Calculated properties

Q: What does AM05 give for a neutral Ga-on-As antisite (site 1 of 2) in Ga3As2Sb (R3) (24-atom cell)?
A: The calculated energy gap between occupied and unoccupied states is 0.000 eV.